First-principles data

When Ti4CrAlN2 [P-6m2] (+0.5% uniaxial strain along [0001]) is calculated with r2SCAN, the net moment is 0.36 μB/atom.
When hexagonal Ru6La2SiGe3 [P-6m2] is calculated with PBEsol, the density of states within about 0.4 eV of the Fermi level is 0.883 states/eV per atom.
When Ba2HfZrO6 [P4/mmm] (-1.6% biaxial strain in the (110) plane) is calculated with PET-MAD-S 1.6 (machine-learned potential), the energy relative to the unstrained cell is 7.867 meV/atom and the mean in-plane stress, positive in tension is -5.532 GPa.
When Eu3CrC3 [P63/m] is calculated with PBE+U, the lattice constant a is 7.868 Å and the lattice constant c is 5.332 Å.
When tetragonal ScLaCaO4 [I4mm] is calculated with PBEsol, the density is 4.746 g/cm³, the mean distance to the nearest neighbour is 2.022 Å, the lattice constant a is 4.153 Å, the lattice constant c is 11.68 Å and the mean distance from the Ca site to its 5 nearest neighbours is 2.149 Å.
When tetragonal W2CaBaO8 [I-4] (at the lattice parameters of BaSrW2O8) is calculated with HSE06@PBE, the calculated band gap is 6.03 eV.
When trigonal Al2In2N3Sb [P3m1] ((0001)-plane biaxial strain: -3%, cell clamped out of plane) is calculated with r2SCAN+D3(BJ), the calculated band gap is 0.00 eV.
When trigonal Ga2InYO6 [P-3m1] ((0001) in-plane biaxial strain of +3%) is calculated with PBEsol, the calculated smallest direct gap is 2.141 eV.